Within PBEsol ΔSCF on r²SCAN+rVV10 geometries, a surface Zn atom (bonded to 4 O; 1.2 Å below the adsorbate-free surface's top heavy atom; one of 3 alike) beside the adsorbed product of the step O-H* + GaMe3 → O-GaMe2* + CH4 on (0001) face of wurtzite-structure ZnO after hydroxylation, carrying 5.6 OH bridges per nm² (coverage 0.92 per nm²) (remark: its lab check passed, but had no case like this; the slab has an unscreened polarization field; the slab's own field lowers the top's lines by roughly 0.2 eV against the substrate's; the product may have lower forms) is found to have a ΔEB(Zn 2p3/2) relative to the substrate line of 0.50 eV.

the gas-phase reaction AlFCl2 → AlFCl + Cl was studied in a collision-limit estimate on PBE0-D3(BJ) (remark: not checked against measurements), where its maximum possible log10 k∞ at 200 °C, k∞ in s⁻¹ equals -34.8, its maximum possible log10 k∞ at 300 °C, k∞ in s⁻¹ equals -25.8 and its maximum possible log10 k∞ at 400 °C, k∞ in s⁻¹ equals -19.5.

Within PBEsol (partly with r²SCAN force constants) + T-matrix and Boltzmann transport, a sulfur atom occupying a phosphorus lattice site (SP) in zinc-blende indium(III) phosphide (charge +1, no free-carrier scattering, 1e20 defects/cm³) (remark: the same calculation in r2SCAN missed its lab check on dopants that give free carriers; the defect's scattering is probably a little low) is found to have a lattice thermal conductivity suppression (1 − κL/κL,0) at 300 K of 26 % and an increase in thermal resistivity at 300 K of 6.7 m K/kW.

the reaction cyclo[CCCCHCH]* → CCHCHCC* on Sc/Si-terminated ScSi(010) (axes c < a < b) was studied in rev-vdW-DF2 (remark: not checked against measurements), where its reaction energy with each species adsorbed separately equals 0.82 eV.

hexagonal Al4Zr5 in P6_3/mcm, #193 (r2SCAN structure) was studied in r²SCAN + SOC + Boltzmann transport with a constant mean free path (remark: the same calculation in r2SCAN missed its lab check; so anisotropic that a polycrystal's value can lie far from the mean), where its weak-field ordinary Hall coefficient at 295 K with the magnetic field along the a axis equals -0.925 ×10⁻¹⁰ m³/C, its initial slope dρ_H/dB of the ordinary Hall resistivity at 295 K for B ∥ c (negative if electron-like) equals 12.4 ×10⁻¹⁰ m³/C and its direction-averaged ordinary low-field Hall coefficient RH at 295 K (negative for electrons) equals 3.53 ×10⁻¹⁰ m³/C.

Chromium at an interstitial site (Cr(i)) in cubic scandia was studied in DD-RSH-CAM (remark: a lower state may be missing; a further charge may be stable; the carriers may be the host's own; a charge may not be stable; this method missed its lab check), where its highest stable charge state equals 4 e.

The reaction Hf(NMe2)4 → C8H23HfN4* + H* (by C-H scission; Hf(NMe2)4 = tetrakis(dimethylamido)hafnium) at a full inhibitor layer of 3-hexyne (bound by hexyne → C6H9* + ½ H2; 3.0 per nm²) on Pt(111) (clean surface) (1.67 nm² cell, gas at 10 Pa) was studied in transition-state theory on r²SCAN+rVV10 (remark: not checked against measurements; with estimated vibrations), where its Arrhenius activation energy of the surface reaction starting from the adsorbed state at 250 °C equals 1.27 eV, its log10 of the frequency factor for reaction of the adsorbed molecule in s⁻¹ at 250 °C equals 9.2, its base-10 logarithm of the unimolecular rate constant from the adsorbed state in s⁻¹ at 250 °C equals -3.0 and its base-10 logarithm of the reactive sticking coefficient, 250 °C equals -15.6.

the gas-phase reaction TaCl4(NHMe) → TaHCl4 + HN=CH2 was studied in transition-state theory on CCSD(T)//PBE0-D3(BJ) (remark: not checked against measurements; the saddle lies below the separated products), where its lg(k∞/s⁻¹) at T = 200 °C equals -8.1, its lg(k∞/s⁻¹) at T = 300 °C equals -4.4 and its lg(k∞/s⁻¹) at T = 400 °C equals -1.8.